Calculated properties

## amorphous SiO2 bearing 4.1 OH groups per square nanometer, C atom (in C2H5Al; bonded to 3 H and C) of the adsorbed product of the step O-H* + O-AlEt2* → (O)2AlEt* + C2H6 (earlier: AlEt3 monomer binds at O-H and loses Et as C2H6), coverage 0.69 × 10¹⁴ cm⁻²
HSE06 ΔSCF on r2SCAN+rVV10 geometries results
remark: its lab check passed, but had no case like this; one small patch, and a learned potential made the glass; the surface is metastable, as it has a lower form; the product may have lower forms
C 1s BE (vs. E_vac of the adsorbate-free surface, one-point calibration to experiment): 290.57 eV